Calculated properties

Within B3LYP+SOC, chalcopyrite CdSiAs2 in I-42d (+1.5% shear strain between [110] and [001]) is found to have a calculated min. direct gap of 1.233 eV, an elastic strain energy of 0.833 meV/atom and a σ_shear of 0.713 GPa. Experimentally, CdSiAs2 (chalcopyrite, I-42d) has a band gap of 1.52 eV (300 K, direct, undoped).
ZnTe in P6422 (+2.4% biaxial strain in the (11-20) plane, other dimensions held) was studied in WC (remark: doubtful: the gap is so narrow that the bands may be crossed or inverted), where its calculated bandgap energy equals 0.14 eV. Measurements on unstrained ZnTe (zinc blende, F-43m) find a band gap of 2.25 eV.
Within r2SCAN, Pd4 Ru2 Sc3 Zr3 in I4/mmm (+1.6% biaxial strain parallel to (110)) (remark: without LO-TO splitting) is found to have a maximum zone-center phonon frequency (no LO-TO splitting) of 256 cm-1.
Hg6 Se5 Te1 in P3m1 was studied in HSE06, where its calculated bandgap energy equals 0.00 eV.
Hg1 Pb2 S5 Sn2 in R-3m was studied in LDA, where its E_form equals -0.47 eV/atom.
Within PBEsol, AlB2-type HfB2 (+2% axial strain along [1-100] at fixed cross-section) (remark: without LO-TO splitting) is found to have a maximum zone-center phonon frequency (no LO-TO splitting) of 806 cm-1.
Within DD-RSH-CAM, Ge1 Se4 Sn3 in Pm (-1.5% uniaxial deformation along [010]) is found to have a calculated bandgap energy of 0.83 eV.
Within AM05, Cd2AgZn in P4mm is found to have an atomic volume of 17.9 Å^3/atom.
cubic BAs in F-43m (+1.5% uniaxial deformation along [001]) was studied in PET-MAD-S 1.6 (machine-learned potential), where its lowest optical phonon frequency at Γ (imaginary shown as negative) equals 667.6 cm-1.
Al1 Te1 in C2/m was studied in PBEsol, where its electronic DOS in a window of about ±0.4 eV centered on the Fermi energy equals 0.416 states/eV per atom.
rutile SnO2 in P42/mnm (-3% uniaxial strain along [001], other dimensions held) was studied in PBEsol, where its lowest optical phonon frequency at Γ (imaginary shown as negative) equals 69.83 cm-1.
Zr2VMo2 in R-3m (on the lattice of Ti2VMo2) was studied in PBEsol, where its calculated bandgap energy equals 0.00 eV.